Calculated properties

bare amorphous HfO₂ surface, reaction MoO2Cl2 → MoO2Cl* + Cl* at a full inhibitor layer of aniline (bound by aniline → C6H6N* + H*; 1.7 per nm²), less one molecule per cell,, 1.19 nm² supercell, gas pressure 10 Pa by transition-state theory on rev-vdW-DF2//r2SCAN+rVV10 (remark: not checked against measurements; an upper limit; one patch of a glass that a learned potential made; the reference layer relaxed to a lower form; with estimated vibrations) → log10 of the net rate per site in s⁻¹, ignoring competing reactions (250 °C) 4.2, log10 of the net rate per site in s⁻¹, ignoring competing reactions (400 °C) 3.9, log10 of the net rate per site in s⁻¹, ignoring competing reactions (550 °C) 1.1
dehydrated amorphous SiO₂ with 1.4 free OH groups per nm² and strained, exposed Si atoms, reaction [C4H9S]* + Ru(EtCp)2 → EtCp* + [C4H9S]Ru(EtCp) (Ru(EtCp)2 = bis(ethylcyclopentadienyl)ruthenium) at a full inhibitor layer of butanethiol (bound by BuSH → C4H9S* + H*; 0.7 per nm²), 1.45 nm² supercell, gas pressure 10 Pa by transition-state theory on HSE06-D3(BJ)//r2SCAN+rVV10 (remark: not checked against measurements; from a constrained structure, not a true saddle; one patch of a glass that a learned potential made; the slab has a lower form; with estimated vibrations) → log10 of the net rate per site in s⁻¹, ignoring competing reactions (150 °C) -31.7, log10 of the net rate per site in s⁻¹, ignoring competing reactions (250 °C) -26.3, log10 of the net rate per site in s⁻¹, ignoring competing reactions (350 °C) -22.6
bare W(110), reaction MoOCl4 → MoOCl3* + Cl* at a full inhibitor layer of butanethiol (bound by BuSH → C4H9S* + ½ H2; 6.1 per nm²), less one molecule per cell,, 1.48 nm² cell, gas at 10 Pa by transition-state theory on rev-vdW-DF2//r2SCAN+rVV10 (remark: not checked against measurements; from a constrained structure, not a true saddle; other bonds change too; the inhibitors move aside, over an unknown barrier; the product can fall back, so it assumes a further step that takes 1 s; the reference layer relaxed to a lower form; with estimated vibrations) → log10 of the net rate per site in s⁻¹, ignoring competing reactions (250 °C) 4.1, log10 of the net rate per site in s⁻¹, ignoring competing reactions (400 °C) 3.6, log10 of the net rate per site in s⁻¹, ignoring competing reactions (550 °C) 3.0
bare TiN(100), reaction Mo(CO)6 → Mo(CO)5* + CO* at a full inhibitor layer of pyridine (bound by pyridine → C5H4N* + ½ H2; 4.5 per nm²), 1.78 nm² cell by r2SCAN+rVV10 (remark: not checked against measurements; from a constrained structure, not a true saddle; the inhibitors move aside, over an unknown barrier) → transition-state energy (relative to the separated reactants) 3.84 eV, shift of the transition-state energy by the inhibitor (inhibited less uninhibited surface, each at its best site) 4.92 eV